compound, symmetry, theory, result
potassium tetrafluorogallate (KGaF4), #36, r²SCAN, bulk modulus B 47 GPa
ThNiP, #187, r²SCAN, net magnetic moment μ 0.2 μB per atom